crystal & case & method & remark & log₁₀ of the uptake selectivity ratio, TiC(100) over SiO2, at 150 °C & log₁₀ of the uptake selectivity ratio, TiC(100) over SiO2, at 250 °C \\
\hline
bare TiC(100) versus amorphous SiO2 with 4.1 OH per nm² & initial uptake of HfCl4 after the inhibitor (dimethylamino)trimethylsilane (100 Pa; a full layer wherever it stays), precursor at 10 Pa & transition-state theory on rev-vdW-DF2//r²SCAN+rVV10 (no better than guessing on published processes) & this method missed its lab check on sticking probabilities; first steps on ideal surfaces, not a film's selectivity; one patch of a glass that a learned potential made; the slab has a lower form; this approach missed its lab check on selectivity; uptake on SiO2 may be too high; uptake on TiC(100) may be too high & 16.5 & 14.3 \\